First-principles data

## Fe2V2O5F3 (Amm2)
r2SCAN+U results
net magnetization: 0.0 μB/atom

## MgAl2S4 (I-42m)
DFT-PBE results
net magnetization: 0.0 μB/atom

## Cs₄PdSn₄ (P4₂/n, tetragonal)
DFT-PBE results
net magnetization: 0.0 μB/atom

## sodium sulfate (Na₂SO₄) (Fd3̄m, cubic)
DFT-PBE results
net magnetization: 0.0 μB/atom

## rubidium indium diselenide (RbInSe₂) (C2/c, monoclinic)
r2SCANh results
net magnetization: 0.0 μB/atom

## ThScSb (I4/mmm, tetragonal)
DFT (r2SCAN) results
net magnetization: 0.0 μB/atom

## Ca₃CdPb₂ (P4/nmm, tetragonal)
DFT (r2SCAN) results
net magnetization: 0.0 μB/atom

## KAuMoS₄ (I4̄, tetragonal)
DFT (r2SCAN) results
net magnetization: 0.0 μB/atom

## Sn₃Ir₂Te₃ (R3̄, rhombohedral)
DFT-PBE results
net magnetization: 0.0 μB/atom

## Na₅GaGe₂ (P2₁/m, monoclinic)
DFT (r2SCAN) results
net magnetization: 0.0 μB/atom

## cesium metaphosphate (CsPO₃) (P2₁/c, monoclinic)
r2SCAN+rVV10 results
net magnetization: 0.0 μB/atom

## β-CsBiS₂ (P2₁/c, monoclinic)
r2SCAN+rVV10 results
net magnetization: 0.0 μB/atom